We ran DFT-PBEsol on TiCoCu2 in P4mm (remark: doubtful) and found that its electronic density of states near the Fermi level (within about 0.2 eV) is 0.564 states/eV per atom.